Crystal & Symmetry & Case & Functional & Result \\
\hline
Ba4Au3Al & Pmm2 & - & r2SCAN & a-axis lattice constant 4.703 Å; lattice constant b 4.819 Å; c-axis lattice parameter 12.30 Å \\
La4Ga2Al & R-3m & - & SevenNet-l3i5 (machine-learned potential) & G_VRH 10.41 GPa; Young's modulus (Voigt–Reuss–Hill average) 28.51 GPa; C11 58.71 GPa; C12 39.57 GPa; C13 18.02 GPa; C33 61.26 GPa \\
PdAuCuSn2 & - & (11-20) film, ca. 9 Å thick, in the ordered crystal's own setting & PBEsol & a-axis lattice constant 5.525 Å; lattice constant b 7.616 Å; mean nearest-neighbor separation 2.656 Å; out-of-plane distance between the outermost atoms 7.128 Å \\
MoRh2Cu & I4/mmm & - & r2SCAN+rVV10 & mean density of states in a window of roughly ±0.4 eV centred on E_F 0.561 states/eV per atom \\
Cu2ZnSiS2Te2 & Fmm2 & - & MN12-SX & calculated widest band gap in the vicinity of the Fermi level 1.029 eV; calculated E_LUMO − E_HOMO 1.029 eV \\
TiRuNiAl & F-43m & neutral Al on the Ni site, 32 atoms per supercell & PBEsol & mean density of states in a window of roughly ±0.4 eV centred on E_F 0.678 states/eV per atom \\
(0 1 0) SrPtZn surface & Pnma & d_slab = 8.9 Å & r2SCAN & mean nearest-neighbor separation 2.734 Å; film thickness (nucleus to nucleus) 6.771 Å; minimum atomic pair distance r_min 2.523 Å \\
Li3PS4 & I-42m & - & r2SCAN & directionally averaged hole effective mass (harmonic mean) 1.439 m_e \\
Y2PdGa2 & C2/m & (010) surface, 6.4 Å film & HSE06 & mean density of states in a window of roughly ±0.2 eV centred on E_F 0.672 states/eV per atom \\
Ca2RhAl3 & P63/mmc & neutral Ca-site vacancy, 36 atoms per supercell & HSE06 & mean density of states in a window of roughly ±0.4 eV centred on E_F 0.428 states/eV per atom \\
HfMoN2 & P-6m2 & neutral N on the Hf site, 32 atoms per supercell & HSE06 & mean density of states in a window of roughly ±0.4 eV centred on E_F 0.384 states/eV per atom \\
Ta2Nb4As3P3 & C2 & neutral P on the Nb site (site 3 of 3), 36 atoms per supercell & r2SCAN & mean radial displacement of the defect's first coordination shell (positive outward) -0.003 Å; maximum host-atom displacement 0.109 Å \\